Simulation summary

Calculations on Ho6Ga2Al (Immm) with r²SCAN (remark: 4f moments left out) yield a magnetization M of 0.0 Bohr magnetons per atom.